triclinic C6H12MnN8O4 [P-1]; r2SCAN+rVV10; per-atom electron population of the occupied Mn(3d) states: 5.2; centre of gravity of the occupied Mn 3d states with respect to the top of the valence band: -2.10 eV; per-atom electron population of the occupied C(2p) states: 2.6; centre of gravity of the occupied C 2p states with respect to the top of the valence band: -6.34 eV; per-atom electron population of the occupied O(2p) states: 4.8; centre of gravity of the occupied O 2p states with respect to the top of the valence band: -5.32 eV